First-principles data

H-terminated Ge(111) (one H per surface Ge atom), ordered monolayer of the alkene C20H40 (Ge-H* + R-CH=CH2 → Ge-CH2CH2R*, R = octadecyl)
functional: optB88-vdW on rev-vdW-DF2 geometries
remark: not checked against measurements; a small difference, which magnifies errors
energy change per molecule added on taking the packing density from 3.61 to 4.81 per nm² (negative if energy is released): -3.7 eV

pristine (110) face of RuAl, ordered monolayer of the alcohol C18H38O (R-OH → RO* + ½ H2, R = octadecyl)
functional: optB88-vdW on rev-vdW-DF2 geometries
remark: not checked against measurements; r2SCAN+rVV10's magnetism here may be an artefact; a small difference, which magnifies errors
energy change per molecule added on taking the packing density from 3.19 to 3.99 per nm² (negative if energy is released): -3.5 eV
energy change per molecule added on taking the packing density from 3.99 to 5.32 per nm² (negative if energy is released): -3.1 eV

clean Ag(111), ordered monolayer of the phosphonic acid C11H26NO3P (R-PO(OH)2 → RPO3H* + ½ H2, R = 11-aminoundecyl)
functional: r²SCAN+rVV10 on rev-vdW-DF2 geometries
remark: not checked against measurements; a small difference, which magnifies errors
energy change per molecule added on taking the packing density from 3.47 to 3.97 per nm² (negative if energy is released): -2.9 eV
energy change per molecule added on taking the packing density from 3.97 to 4.63 per nm² (negative if energy is released): -2.2 eV

clean monoclinic HfO$_2$(001), ordered monolayer of the phosphonic acid C11H23O3P (R-PO(OH)2 → RPO3H* + H*, R = undec-10-enyl, H* on a surface anion)
functional: r²SCAN+rVV10 on rev-vdW-DF2 geometries
remark: not checked against measurements; the surface may rebuild to a lower form; a small difference, which magnifies errors; at one density or more, includes a rearrangement of the surface; at one density or more, protons moved, so the layer isn't quite the equation's product
energy change per molecule added on taking the packing density from 2.53 to 3.79 per nm² (negative if energy is released): -4.0 eV